First-principles data

formula & case & theory & remark & energy of the segregated solute minus that of the solute on a substitutional site in bulk Mo [eV] \\
\hline
bcc Mo bicrystal with S at its Σ3 (110) twist boundary & substituting for Mo 1.1 Å from the boundary plane, one solute atom per 0.84 nm² & r²SCAN & this method missed its lab check & -0.09 \\